Within WC, a (1 0 0) slab of Np (neptunium) in P4/nmm, tetragonal (11.4 Å film) is found to have a mean density of states in a window of roughly ±0.2 eV centred on EF of 2.847 states/eV per atom.